Computed values

formula; space group; method; E_form [eV per atom]
Tl3Ti(AsO4)3; P213, #198; r2SCAN meta-GGA; -1.53